With PBE+D3(BJ), we obtain for NbSSe3W (space group P3m1) (under biaxial strain of +1% in the (0001) plane) a unit-cell edge length a of 3.352 Å, a c lattice constant of 12.42 Å, a density of 7.501 g/cc, an average nearest-neighbor distance of 2.525 Å, a min. S–1NN distance of 2.459 Å and a distance from S to its farthest first-shell neighbor of 2.459 Å.
With GGA-PBEsol, we obtain for AlLiMn4Se8 (space group F-43m) (remark: not the ground state) an atomic volume of 20 A^3/atom.
With GW (G0W0@PBEsol), we obtain for SnSSe (space group P-3m1) (-2.4% biaxial strain in the (0001) plane) a calculated lowest direct bandgap of 1.669 eV.
With GGA-PBE, we obtain for MgScAlO4 (space group R3m) (+1% biaxial strain in the (0001) plane) a strain perpendicular to the (0001) plane of -0.852 %.
With r²SCAN, we obtain for BaO6Ta3 (space group R3m) a mean density of states in a window of roughly ±0.2 eV centred on EF of 0.317 states/eV per atom.
With GGA-PBE, we obtain for Ir2Pd2AlAs (space group P4mm) an atomic volume of 16 A^3/atom.
With PET-OMat-S+D3(BJ) (machine-learned potential), we obtain for NbF5 (space group I4/m) a G_VRH of 15.20 GPa, a VRH Young's modulus of 37.03 GPa, an elastic stiffness coefficient c11 of 15.17 GPa, an elastic stiffness coefficient c12 of 7.35 GPa, an elastic stiffness coefficient c13 of 2.92 GPa and an elastic stiffness coefficient c33 of 238.0 GPa.
Calculations on Cu2TlInSe4 (space group I-4) (+2.4% uniaxial strain along [001]) with GGA-PBE yield a calculated VBM–CBM gap of 0.0 eV.
Calculations on a 2D form of CGe2O2 with PBE0@PBE yield an ionization potential of 8.8 eV.
With GGA-PBE, we obtain for FeNNa (space group P63mc) (under biaxial strain of -0.5% in the (10-10) plane) a c lattice constant of 9.823 Å, a density of 4.011 g/cc, an average nearest-neighbor distance of 2.062 Å, a min. Fe–1NN distance of 1.795 Å, a distance from Fe to its farthest first-shell neighbor of 1.797 Å and a strain perpendicular to the (10-10) plane of 0.349 %.
Calculations on Al3N4Sc (space group P3m1) (in the GaAl3N4 lattice) with GW (G0W0@PBE) yield a calculated VBM–CBM gap of 4.4 eV.
With PBE+D3, we obtain for AuInO4Zn (space group R3m) a calculated VBM–CBM gap of 0.0 eV.
With DFT-LDA, we obtain for PtCu3Al8 (space group C222) (remark: doubtful: it includes the strain energy of another functional's geometry) a formation energy from the elements of -0.3 eV atom⁻¹.
Experiment gives unstrained GaInO3 (β-Ga2O3 type, C2/m) a band gap of 3.3 eV (approximate). Calculations on GaInO3 (space group R3c) (under biaxial strain of +1.6% in the (0001) plane) with GW (G0W0@PBE) yield a calculated lowest direct bandgap of 2.950 eV.
Calculations on AsCa2H (space group P-6m2) (under an applied pressure of 6 GPa) with SCAN yield a me* of 1.27 m_e.
Calculations on Ga2AlSb3 (space group Imm2) with GGA-PBE (remark: doubtful: the gap is so narrow that the bands may be inverted) yield a hole eff. mass (directional harmonic avg.) of 0.040 m_e.